## InTaO₃ (C2/m, #12)
DFT (PBEsol) results
E_form: -2.2 eV/atom

## MnIr₃Al₂ (P3̄m1, #164), (101̄0)-oriented surface, 14.7 Å film
PBEsol+DMFT results
highest long-lived on-site d-electron moment in the paramagnetic (PM) phase: 3.654 μB
largest equal-time local magnetic moment of any d shell: 3.807 μB

## AuAg (Pmma, #51), (0 0 1)-oriented surface, 5.0 Å film
DFT (r2SCAN) results
surface energy: 0.8 J m⁻²

## chalcopyrite ZnSiAs₂ (I4̄2d, #122), substitutional Hg on the Zn site, 1 in 16
PET-MAD-S 1.6 (machine-learned potential) results
energy of substitution: 1.0 eV